Relaxed structures from a DFT study of these cases:
- a Ga vacancy with added H near the interface of amorphous HfO2 on amorphous InGaZnO4
- a Ga vacancy near the interface of amorphous HfO2 on amorphous InGaZnO4

They can include metastable forms and reference structures, such as a clean host or a free molecule. Learned potentials proposed many of the starting structures, and made any amorphous part.

A periodic cell (Ga19HHf40In20O160Zn20, charge -2), relaxed in r2SCAN:
260
Lattice="11 0 0 0 11 0 0 0 26.3517" pbc="T T T"
O 7.887 1.051 0.058
O 6.056 8.394 0.104
In 1.724 9.311 0.24
O 4.386 5.706 0.434
O 5.184 0.089 0.467
Ga 0.869 4.337 0.711
O 3.439 8.263 0.668
In 9.548 2.148 0.9
O 10.374 5.594 0.887
Zn 5.231 2.028 0.999
O 0.201 7.961 1.124
O 7.623 9.784 1.531
Zn 6.969 7.481 1.589
O 7.175 5.412 1.69
In 4.844 9.567 1.816
O 0.736 10.295 1.848
In 1.873 1.043 1.906
In 9.689 9.554 1.861
O 0.741 2.843 1.983
O 1.842 5.371 1.974
Zn 7.265 0.604 2.066
O 3.649 2.154 2.196
Ga 8.989 5.51 2.233
In 3.641 6.6 2.204
O 8.775 7.454 2.305
O 6.621 2.425 2.353
Ga 0.649 6.768 2.474
O 9.216 3.659 2.646
O 9.253 0.855 2.657
O 5.359 7.751 2.786
O 3.192 10.449 2.817
Zn 2.946 3.777 2.895
Zn 6.194 4.208 2.94
O 1.977 7.834 3.123
O 5.832 10.864 3.393
O 4.494 4.89 3.463
O 10.453 5.929 3.639
Ga 1.612 9.624 3.582
Zn 4.212 0.932 3.721
In 0.086 3.838 3.803
Zn 8.142 2.446 3.873
O 10.317 9.29 3.925
O 1.203 0.63 4.096
O 7.647 5.995 4.522
In 9.11 7.602 4.525
In 10.171 0.37 4.614
O 1.98 4.018 4.568
In 5.774 7.215 4.774
O 3.659 6.849 4.94
Ga 6.811 10.396 4.854
O 6.73 3.294 5.002
O 7.284 8.671 4.973
O 8.142 0.69 5.241
O 10.152 2.643 5.201
O 3.707 1.737 5.386
O 2.087 9.467 5.424
In 3.626 4.839 5.552
Ga 7.237 4.821 5.886
In 1.996 0.625 6.112
Zn 5.39 2.173 6.078
Ga 2.988 8.033 6.135
O 5.922 0.1 6.319
O 5.624 5.633 6.314
O 9.884 7.511 6.477
O 10.945 10.732 6.501
O 4.746 8.489 6.718
Zn 0.346 8.791 6.826
Ga 10.564 3.067 6.963
Ga 7.679 0.959 7.122
O 0.036 4.783 7.401
O 8.319 4.873 7.37
O 1.784 7.437 7.367
O 3.246 4.507 7.549
Ga 4.847 10.153 7.512
O 0.94 1.932 7.605
Ga 9.711 6.109 7.617
O 6.429 2.268 7.696
O 3.098 10.732 7.74
O 9.141 2.154 7.779
Zn 5.569 6.985 7.753
Zn 1.701 5.618 8.097
O 8.427 10.558 8.053
In 10.346 0.381 8.457
O 7.211 7.264 8.692
O 0.519 9.523 8.838
In 7.75 3.496 8.946
O 5.774 10.481 9.024
Zn 1.9 2.307 9.2
O 4.448 6.474 9.212
Ga 4.153 4.559 9.253
O 10.221 6.664 9.339
In 7.548 9.184 9.341
Ga 2.299 9.992 9.284
Zn 5.401 1.438 9.46
O 3.821 2.7 9.548
O 6.04 4.51 9.949
O 3.618 8.945 9.976
O 2.372 5.377 10.063
Ga 10.849 8.316 10.132
O 1.976 0.453 10.315
O 7.048 2.05 10.321
O 9.998 0.891 10.428
O 9.113 3.93 10.507
Ga 3.12 7.156 10.519
In 6.294 6.61 10.595
O 9.212 8.954 10.666
Ga 9.572 5.697 10.807
O 1.231 2.796 10.96
O 1.41 7.923 11.007
O 6.358 8.745 11.04
Ga 4.86 9.845 11.118
O 4.893 0.675 11.251
In 8.196 0.731 11.369
Zn 0.493 0.317 11.581
In 3.246 1.846 11.585
Ga 1.68 4.45 11.615
Zn 6.796 3.457 11.749
O 8.074 6.25 11.657
O 4.479 6.703 11.82
O 0.004 5.271 11.898
O 3.42 3.918 12.188
In 9.967 3.259 12.439
O 10.892 9.868 12.641
O 4.322 9.417 12.843
O 8.044 2.265 12.863
Ga 4.367 5.268 12.931
In 9.021 8.882 12.905
Zn 1.089 8.364 13.004
O 7.645 10.601 12.963
O 10.783 1.455 13.227
O 6.129 4.575 13.156
O 2.596 0.939 13.333
H 10.338 0.643 13.541
O 1.045 3.779 13.544
O 2.14 6.558 13.488
O 10.388 7.355 13.485
Zn 5.816 8.518 13.507
Zn 7.965 5.995 13.7
O 7.49 7.85 13.847
O 9.43 4.604 14.006
Hf 0.297 5.725 14.14
Zn 3.309 10.279 14.183
Hf 1.466 2.056 14.541
Hf 7.419 0.953 14.595
O 4.321 5.496 14.786
O 1.944 8.847 14.819
O 5.655 2.26 15.032
Hf 5.799 4.25 15.324
Hf 3.068 7.123 15.274
O 4.819 8.207 15.308
O 8.922 10.892 15.309
O 0.756 0.377 15.635
O 8.419 2.392 15.689
O 7.423 5.289 15.668
O 6.103 10.844 15.763
O 2.896 2.621 15.854
O 0.057 2.8 15.912
O 1.732 5.623 15.88
O 10.28 5.995 15.951
O 3.409 10.748 16.082
Hf 9.255 4.24 16.16
Hf 9.978 1.082 16.472
Hf 4.576 1.28 16.508
Hf 1.336 9.727 16.683
Hf 5.878 9.042 16.783
O 7.55 8.031 16.918
O 10.853 8.248 17.144
O 2.462 7.825 17.175
O 5.48 4.261 17.298
Hf 0.66 6.404 17.445
Hf 1.795 3.351 17.492
O 10.943 4.319 17.676
O 10.442 10.573 17.808
O 5.128 7.402 17.914
O 5.891 1.464 18.049
O 8.354 4.588 17.951
Hf 6.783 6.078 18.076
Hf 9.074 8.733 18.118
O 9.366 1.957 18.259
O 3.513 2.281 18.263
O 2.261 10.246 18.357
O 2.168 5.113 18.596
O 5.112 9.912 18.551
O 7.953 10.361 18.567
O 1.075 1.993 18.711
Hf 3.561 8.485 18.991
Hf 5.258 3.227 19.121
O 8.146 7.149 19.171
Hf 9.834 3.757 19.271
O 10.623 6.111 19.322
Hf 9.669 0.424 19.596
Hf 6.319 0.235 19.737
Hf 2.583 0.834 19.662
O 5.865 5.282 19.664
O 1.689 7.751 19.708
O 9.994 8.865 19.981
O 6.864 2.508 20.166
O 4.578 1.256 20.382
Hf 1.397 5.735 20.378
O 8.665 4.772 20.539
O 0.501 0.151 20.602
O 2.996 9.91 20.625
O 9.692 2.193 20.742
O 0.434 4.013 20.744
O 4.286 7.585 20.656
O 4.189 3.819 20.774
O 8.122 0.153 20.914
Hf 9.277 6.695 20.875
Hf 0.814 9.107 21.023
O 2.285 1.967 21.389
O 5.995 9.907 21.457
Hf 4.694 5.708 21.552
Hf 7.562 3.542 21.723
Hf 0.386 2.215 21.845
O 0.171 7.004 21.766
O 7.914 7.812 21.854
O 2.571 5.921 21.988
Hf 4.19 9.21 22.242
Hf 4.14 2.32 22.3
O 6.522 5.199 22.268
Hf 7.911 9.764 22.38
O 2.084 8.676 22.611
O 10.073 9.534 22.577
O 4.04 0.213 22.84
O 6.177 2.415 22.877
O 8.955 5.62 22.871
O 5.097 7.376 23.094
O 8.735 2.868 23.243
O 4.162 4.271 23.2
O 0.614 0.794 23.45
Hf 1.536 6.947 23.436
O 0.411 3.372 23.513
Hf 7.255 6.714 23.552
O 8.516 0.111 24.011
O 7.264 8.756 24.114
O 3.264 2.111 24.294
Hf 9.699 4.402 24.328
Hf 10.403 10.404 24.366
O 3.966 9.256 24.513
O 6.123 0.3 24.57
Hf 7.328 1.978 24.559
O 0.102 6.005 24.605
O 2.957 6.321 24.701
Hf 4.125 0.232 24.863
O 5.896 5.822 24.879
O 0.612 8.621 24.889
Hf 1.201 2.054 24.991
Hf 3.999 4.336 25.161
O 8.482 6.364 25.266
Hf 4.585 7.403 25.305
O 8.229 3.607 25.582
O 5.564 3.063 25.734
Hf 7.273 10.015 25.784
O 10.796 0.801 25.92
O 10.739 3.334 25.923
Hf 10.155 7.262 25.862
O 9.302 9.249 25.91
O 2.256 3.681 26.006
O 2.38 0.373 26.112
Zn 6.834 4.802 26.247

A periodic cell (Ga19HHf40In20O160Zn20, charge -2), relaxed in r2SCAN:
260
Lattice="11 0 0 0 11 0 0 0 26.3517" pbc="T T T"
O 7.87 1.053 0.056
O 6.052 8.395 0.102
In 1.728 9.312 0.227
O 4.382 5.707 0.435
O 5.184 0.089 0.461
Ga 0.867 4.342 0.713
O 3.44 8.263 0.667
In 9.527 2.163 0.89
O 10.373 5.598 0.894
Zn 5.238 2.027 1.002
O 0.208 7.963 1.117
O 7.619 9.785 1.53
Zn 6.983 7.496 1.586
O 7.18 5.419 1.704
In 4.852 9.566 1.814
O 0.743 10.297 1.833
In 1.879 1.049 1.904
In 9.692 9.565 1.856
O 0.751 2.852 1.983
O 1.847 5.37 1.977
Zn 7.268 0.601 2.076
O 3.659 2.158 2.199
In 3.649 6.601 2.213
Ga 8.994 5.518 2.25
O 8.785 7.461 2.306
O 6.631 2.426 2.353
Ga 0.657 6.772 2.466
O 9.265 0.854 2.637
O 9.224 3.664 2.656
O 5.374 7.752 2.78
O 3.204 10.45 2.8
Zn 2.957 3.777 2.906
Zn 6.204 4.206 2.949
O 1.989 7.832 3.117
O 5.84 10.864 3.403
O 4.506 4.889 3.464
O 10.467 5.94 3.64
Ga 1.617 9.625 3.562
Zn 4.215 0.928 3.724
In 0.11 3.853 3.796
Zn 8.143 2.455 3.869
O 10.34 9.301 3.91
O 1.235 0.643 4.072
O 7.691 6.002 4.542
In 9.146 7.618 4.535
In 10.201 0.398 4.588
O 2 4.038 4.583
In 5.815 7.213 4.759
O 3.699 6.855 4.931
Ga 6.822 10.407 4.866
O 6.753 3.313 5.009
O 7.313 8.683 4.969
O 8.159 0.719 5.214
O 10.212 2.675 5.221
O 3.735 1.724 5.402
O 2.117 9.468 5.39
In 3.653 4.85 5.561
Ga 7.284 4.825 5.912
In 2.033 0.585 6.106
Zn 5.417 2.174 6.094
Ga 3.027 8.054 6.112
O 5.95 0.108 6.342
O 5.659 5.633 6.309
O 10.979 10.755 6.444
O 9.921 7.522 6.487
O 4.796 8.493 6.703
Zn 0.371 8.809 6.853
Ga 10.665 3.104 6.971
Ga 7.73 0.989 7.097
O 1.841 7.445 7.35
O 8.344 4.915 7.419
O 0.071 4.815 7.509
Ga 4.868 10.145 7.543
O 1.022 1.935 7.595
O 3.286 4.489 7.563
O 6.501 2.301 7.686
Ga 9.744 6.155 7.671
Zn 5.617 7.005 7.712
O 3.096 10.617 7.741
O 9.211 2.192 7.75
O 8.492 10.572 7.985
Zn 1.768 5.647 8.138
In 10.4 0.427 8.404
O 7.245 7.305 8.679
O 0.479 9.616 8.782
In 7.857 3.466 8.969
O 5.868 10.499 9.015
Zn 2.121 2.112 9.137
O 4.58 6.386 9.198
Ga 4.206 4.482 9.258
In 7.601 9.229 9.28
Ga 2.351 9.761 9.332
O 10.185 6.809 9.388
Zn 5.565 1.409 9.48
O 3.984 2.621 9.534
O 3.932 8.915 9.893
O 6.116 4.439 10.035
O 2.495 5.312 10.095
Ga 10.897 8.504 10.196
O 2.209 0.349 10.288
O 7.255 1.933 10.288
O 10.069 0.979 10.364
Ga 3.288 7.13 10.424
O 1.674 8.028 10.368
In 6.369 6.57 10.536
O 9.112 4.01 10.587
O 9.229 9.159 10.713
Ga 9.658 5.756 10.823
O 1.421 2.693 10.904
O 6.514 8.746 11.097
Ga 4.98 9.859 11.144
O 5.117 0.687 11.352
In 8.389 0.621 11.453
Zn 0.622 0.762 11.506
In 3.4 1.773 11.609
Ga 1.717 4.359 11.62
O 8.163 6.434 11.64
Zn 6.741 3.27 11.726
H 1.578 9.629 11.68
O 0.095 5.318 11.871
O 4.566 6.709 11.85
O 0.647 9.742 11.926
O 3.493 3.866 12.176
In 9.834 3.22 12.481
In 8.416 8.489 12.622
O 4.172 9.42 12.768
O 7.946 2.17 12.89
Ga 4.465 5.198 12.877
O 7.772 10.495 13.033
O 10.776 1.519 13.113
O 6.182 4.495 13.148
O 2.628 0.957 13.357
O 10.181 7.476 13.358
Zn 0.763 8.521 13.418
O 1.957 6.769 13.521
Zn 5.389 8.177 13.462
O 1.115 3.893 13.557
Zn 7.762 5.788 13.699
O 9.369 4.627 13.949
O 7.077 7.562 13.866
Hf 0.238 5.746 14.071
Zn 3.314 10.297 14.231
Hf 1.317 2.031 14.444
Hf 7.389 0.879 14.631
O 4.268 5.528 14.704
O 1.856 8.929 14.918
O 5.607 2.258 15.055
Hf 2.951 7.111 15.293
O 4.646 8.238 15.326
Hf 5.685 4.228 15.369
O 0.677 0.368 15.634
O 8.751 10.822 15.553
O 8.401 2.379 15.651
O 7.342 5.211 15.689
O 5.978 10.83 15.732
O 2.806 2.586 15.83
O 10.993 2.814 15.872
O 1.661 5.598 15.857
O 10.22 6.002 15.88
O 3.335 10.736 16.135
Hf 9.208 4.231 16.154
Hf 9.921 1.081 16.483
Hf 4.482 1.29 16.511
Hf 5.795 9.047 16.768
Hf 1.258 9.765 16.76
O 7.477 8.053 16.921
O 10.77 8.246 17.142
O 2.367 7.809 17.197
O 5.37 4.264 17.314
Hf 1.734 3.343 17.444
Hf 0.581 6.398 17.426
O 10.876 4.329 17.638
O 8.313 4.6 17.944
O 5.062 7.391 17.897
O 10.427 10.585 17.852
O 5.82 1.461 18.046
Hf 6.738 6.093 18.089
Hf 9.011 8.762 18.116
O 9.323 1.977 18.261
O 3.448 2.292 18.262
O 2.228 10.249 18.405
O 2.101 5.116 18.565
O 5.089 9.895 18.556
O 7.922 10.395 18.601
O 1.018 2 18.693
Hf 3.518 8.485 19.006
Hf 5.199 3.219 19.131
O 8.103 7.164 19.163
Hf 9.802 3.783 19.271
O 10.586 6.104 19.313
Hf 9.624 0.456 19.61
Hf 6.28 0.242 19.743
Hf 2.531 0.856 19.677
O 5.826 5.287 19.667
O 1.655 7.762 19.732
O 9.955 8.846 19.986
O 6.821 2.506 20.159
O 4.531 1.272 20.38
Hf 1.373 5.742 20.363
O 8.624 4.791 20.533
O 0.455 0.171 20.616
O 2.967 9.923 20.646
O 0.402 4.023 20.739
O 4.258 7.591 20.659
O 9.639 2.228 20.752
O 4.146 3.829 20.78
O 8.088 0.178 20.939
Hf 9.251 6.715 20.873
Hf 0.771 9.117 21.039
O 2.245 1.985 21.402
O 5.965 9.915 21.457
Hf 4.672 5.713 21.561
Hf 7.543 3.532 21.714
O 0.144 7.003 21.764
Hf 0.345 2.234 21.853
O 7.881 7.82 21.85
O 2.545 5.918 21.98
Hf 4.16 9.22 22.247
Hf 4.111 2.33 22.307
O 6.506 5.196 22.266
Hf 7.883 9.772 22.385
O 2.056 8.675 22.617
O 10.054 9.536 22.576
O 4.016 0.222 22.843
O 6.152 2.419 22.872
O 8.942 5.634 22.871
O 5.077 7.377 23.093
O 4.146 4.281 23.205
O 8.706 2.883 23.255
O 0.589 0.806 23.45
Hf 1.519 6.94 23.432
O 0.387 3.386 23.517
Hf 7.24 6.713 23.549
O 8.501 0.11 24.015
O 7.25 8.755 24.116
O 3.249 2.119 24.294
Hf 9.676 4.417 24.338
Hf 10.387 10.409 24.369
O 3.948 9.262 24.515
O 6.11 0.302 24.56
Hf 7.299 1.99 24.566
O 0.087 6.01 24.609
O 2.944 6.327 24.701
Hf 4.113 0.24 24.863
O 5.886 5.823 24.879
O 0.595 8.626 24.889
Hf 1.184 2.06 24.991
Hf 3.992 4.341 25.167
O 8.473 6.354 25.271
Hf 4.573 7.408 25.306
O 8.22 3.606 25.604
O 5.557 3.057 25.727
Hf 7.26 10.022 25.783
O 10.78 0.808 25.918
O 10.731 3.343 25.925
Hf 10.145 7.268 25.869
O 9.289 9.251 25.912
O 2.247 3.687 26.001
O 2.37 0.384 26.106
Zn 6.836 4.826 26.254

A periodic cell (Ga19HHf40In20O160Zn20, charge -2), relaxed in r2SCAN:
260
Lattice="11 0 0 0 11 0 0 0 26.3517" pbc="T T T"
O 7.945 1.038 0.045
O 6.108 8.376 0.08
In 1.776 9.304 0.223
O 4.429 5.693 0.436
O 5.241 0.067 0.464
Ga 0.894 4.327 0.711
O 3.485 8.251 0.673
In 9.604 2.116 0.914
O 10.4 5.571 0.859
Zn 5.289 2.007 1.011
O 0.252 7.942 1.121
O 7.662 9.76 1.519
Zn 7.025 7.473 1.573
O 7.217 5.393 1.703
In 4.896 9.548 1.817
O 0.801 10.27 1.839
In 1.926 1.024 1.915
In 9.738 9.553 1.854
O 0.787 2.825 1.978
O 1.88 5.358 1.968
Zn 7.326 0.581 2.066
O 3.701 2.134 2.193
Ga 9.036 5.481 2.216
In 3.689 6.578 2.213
O 8.826 7.431 2.288
O 6.684 2.396 2.367
Ga 0.7 6.758 2.476
O 9.333 0.78 2.616
O 9.261 3.626 2.643
O 5.417 7.725 2.769
O 3.252 10.429 2.823
Zn 2.993 3.759 2.882
Zn 6.257 4.178 2.962
O 2.033 7.81 3.132
O 5.882 10.841 3.369
O 4.548 4.857 3.456
O 10.497 5.904 3.618
Ga 1.669 9.602 3.575
Zn 4.274 0.918 3.725
In 0.136 3.822 3.801
Zn 8.192 2.434 3.906
O 10.385 9.254 3.912
O 1.264 0.602 4.081
In 9.164 7.575 4.51
In 10.225 0.34 4.591
O 2.03 4.005 4.554
O 7.717 5.954 4.554
In 5.848 7.166 4.749
Ga 6.864 10.369 4.825
O 3.738 6.814 4.918
O 7.339 8.644 4.939
O 6.771 3.28 5.022
O 8.186 0.682 5.185
O 10.183 2.598 5.163
O 3.76 1.742 5.378
O 2.151 9.43 5.425
In 3.685 4.802 5.546
Ga 7.297 4.785 5.934
In 2.065 0.593 6.096
Zn 5.442 2.152 6.101
Ga 3.069 7.993 6.118
O 5.962 0.098 6.265
O 5.682 5.61 6.32
O 9.957 7.462 6.452
O 0.018 10.706 6.451
O 4.811 8.484 6.695
Zn 0.437 8.751 6.739
Ga 10.617 2.988 6.93
Ga 7.724 0.906 7.091
O 0.117 4.71 7.287
O 1.851 7.351 7.306
O 8.372 4.814 7.426
O 3.31 4.417 7.541
Ga 9.798 6.02 7.544
Ga 4.92 10.146 7.497
O 1.012 1.891 7.562
O 6.505 2.221 7.72
Zn 5.683 7.005 7.714
O 3.191 10.767 7.75
O 9.199 2.094 7.762
O 8.517 10.425 7.833
Zn 1.757 5.55 8.055
In 10.381 0.275 8.41
O 7.275 7.282 8.711
O 0.659 9.466 8.722
O 5.935 10.495 8.935
Zn 2.132 2.331 9.024
In 7.83 3.355 9.036
O 4.539 6.45 9.134
Ga 4.265 4.562 9.232
O 10.403 6.511 9.262
In 7.654 9.226 9.281
Ga 2.389 10.032 9.313
Zn 5.468 1.375 9.484
O 3.952 2.732 9.573
Ga 0.007 8.198 9.926
O 3.744 8.952 9.92
O 6.142 4.509 9.986
O 2.416 5.432 10.013
O 1.895 0.499 10.242
O 9.736 0.724 10.304
Ga 3.242 7.16 10.422
O 7.055 1.962 10.46
O 9.402 8.818 10.49
O 9.128 3.907 10.6
In 6.364 6.635 10.586
O 1.348 2.869 10.778
Ga 9.673 5.644 10.757
O 1.529 8.022 10.943
O 4.677 0.584 11.104
O 6.518 8.837 11.053
Ga 4.906 9.787 11.232
Zn 0.342 1.101 11.259
In 3.215 1.892 11.613
Ga 1.695 4.5 11.552
O 8.232 6.403 11.596
In 8.123 0.598 11.706
O 4.553 6.687 11.726
Zn 6.632 3.429 11.77
O 0.069 5.317 11.917
O 3.39 3.98 12.215
In 8.893 8.32 12.524
In 9.691 3.361 12.676
O 9.41 10.314 12.829
Zn 1.462 8.23 12.88
O 4.152 9.329 12.862
O 10.769 1.664 12.963
O 7.863 2.288 12.981
Ga 4.211 5.417 13.024
O 6.62 10.898 13.121
O 6.08 4.637 13.198
O 10.671 7.57 13.346
O 2.496 1.091 13.397
O 2.372 6.506 13.412
O 1.015 3.936 13.738
Zn 7.557 5.99 13.792
O 7.361 7.864 13.782
Zn 5.889 9.041 13.765
H 9.26 10.561 13.762
O 9.277 4.911 13.972
Hf 0.337 5.828 14.15
Zn 3.227 10.417 14.124
Hf 1.119 2.078 14.494
Hf 6.892 1.171 14.642
O 1.937 8.87 14.723
O 4.401 5.616 14.879
O 5.087 2.284 15.073
O 8.463 0.177 15.348
Hf 3.211 7.279 15.29
Hf 5.82 4.191 15.425
O 4.896 8.425 15.444
O 10.298 2.713 15.521
O 7.562 2.965 15.57
O 0.471 0.359 15.653
O 7.264 5.543 15.842
O 1.725 5.89 15.791
O 10.256 6.034 15.942
O 5.807 10.957 15.933
O 2.427 2.579 16.051
Hf 9.08 4.345 16.079
O 3.114 10.806 16.057
Hf 9.743 1.033 16.478
Hf 4.321 1.257 16.64
Hf 1.331 9.773 16.653
O 7.589 7.955 16.904
Hf 6.004 9.179 17.02
O 2.503 7.937 17.17
O 10.844 8.286 17.154
O 5.38 4.314 17.359
Hf 0.662 6.446 17.395
O 10.992 4.201 17.51
Hf 1.829 3.346 17.769
O 10.204 10.572 17.873
O 8.372 4.64 17.959
Hf 6.786 6.129 17.996
O 5.179 7.546 18.019
O 5.844 1.55 18.077
Hf 9.026 8.713 18.144
O 9.269 2.003 18.236
O 3.468 2.249 18.414
O 7.52 10.123 18.364
O 2.095 10.3 18.403
O 2.198 5.221 18.581
O 4.867 10.099 18.577
O 0.946 1.95 18.883
Hf 3.523 8.54 19.012
Hf 5.29 3.284 19.171
Hf 9.858 3.821 19.203
O 8.131 7.14 19.186
O 10.626 6.04 19.256
Hf 9.828 0.561 19.634
Hf 6.3 0.3 19.704
O 5.863 5.314 19.672
O 1.664 7.783 19.709
Hf 2.576 0.786 19.79
O 9.989 8.787 20
O 6.881 2.527 20.212
Hf 1.418 5.797 20.378
O 4.589 1.261 20.463
O 8.695 4.789 20.511
O 8.21 0.072 20.721
O 0.524 0.154 20.701
O 0.497 4.048 20.702
O 4.28 7.627 20.677
O 2.978 9.915 20.665
O 9.701 2.293 20.754
O 4.176 3.841 20.789
Hf 9.285 6.705 20.848
Hf 0.783 9.092 21.074
O 2.301 1.994 21.46
Hf 4.734 5.728 21.528
O 6.037 9.947 21.47
Hf 7.639 3.576 21.744
O 0.186 6.989 21.758
Hf 0.408 2.319 21.881
O 7.94 7.811 21.853
O 2.599 5.924 21.985
Hf 4.186 2.339 22.323
O 6.552 5.214 22.263
Hf 4.221 9.209 22.265
Hf 7.94 9.767 22.331
O 2.109 8.66 22.626
O 10.125 9.524 22.568
O 4.057 0.212 22.861
O 6.236 2.443 22.894
O 8.964 5.585 22.861
O 5.136 7.39 23.1
O 4.205 4.285 23.207
O 8.814 2.864 23.257
Hf 1.575 6.927 23.443
O 0.616 0.841 23.456
O 0.476 3.438 23.535
Hf 7.283 6.717 23.556
O 8.556 0.127 23.953
O 7.32 8.777 24.083
O 3.317 2.127 24.317
Hf 9.717 4.429 24.362
Hf 10.428 10.419 24.361
O 4.001 9.254 24.524
O 6.165 0.311 24.569
Hf 7.384 1.98 24.556
O 0.128 6.02 24.606
O 2.987 6.315 24.71
Hf 4.17 0.236 24.874
O 5.934 5.823 24.881
O 0.643 8.631 24.89
Hf 1.242 2.047 25.004
Hf 4.029 4.322 25.164
O 8.526 6.375 25.251
Hf 4.617 7.393 25.313
O 8.239 3.625 25.577
O 5.594 3.061 25.757
Hf 7.301 10.01 25.773
O 10.85 0.774 25.929
O 10.761 3.304 25.924
Hf 10.191 7.279 25.864
O 9.335 9.261 25.897
O 2.279 3.686 26.005
O 2.427 0.38 26.112
Zn 6.824 4.782 26.27
